(111) Cu2LiSi surface in Fm-3m, outermost layer a half-occupied layer of Li, subsurface Cu / r²SCAN / displacement of surface lithium atoms away from the middle of the slab: 0.15 Å
CeBS3 in Pna21, (010) surface, ending in S over S / r²SCAN / displacement of surface sulfur atoms away from the middle of the slab: 0.05 Å
(100) SnGdO surface in P4/nmm, outermost layer SnGdO, subsurface SnGdO / r²SCAN / displacement of surface gadolinium atoms away from the middle of the slab: -0.16 Å / displacement of surface tin atoms away from the middle of the slab: -0.43 Å / displacement of surface oxygen atoms away from the middle of the slab: 0.01 Å
Y2MoO6 in C2/c, (010) surface, ending in 2 O over 2 O, 2 O and Y / r²SCAN / displacement of surface oxygen atoms away from the middle of the slab: -0.17 Å